{"compound": "BaSrAg2Se2F2", "space_group": "P4mm", "method": "DFT (r2SCAN)", "bulk modulus B0 [GPa]": 56}
{"compound": "tetragonal Li2UNpN4", "space_group": "I-4m2", "method": "r²SCAN shifted to the HSE06 gap", "calculated absorption onset energy minus bandgap [eV]": 0.07, "energy at which direct absorption first reaches 10 per micrometre [eV]": 2.20, "direct-transition absorption coefficient α(589 nm) [per μm]": 1.6, "η_max of an ideal 0.5 μm thick solar cell (direct transitions only) [%]": 20.1}